HfZrO₄ (HZO) (space group P2₁/m, monoclinic), neutral oxygen vacancy defect (site 2 of 4), pure-element reservoirs, 24-atom supercell; DFT (PBE) (remark: doubtful: it includes the strain energy of another functional's geometry); defect formation energy 5.67 eV
BC8 germanium, neutral carbon interstitial defect, pure-element reservoirs, 32-atom supercell; DFT (PBE) (remark: doubtful: it includes the strain energy of another functional's geometry); defect formation energy 3.24 eV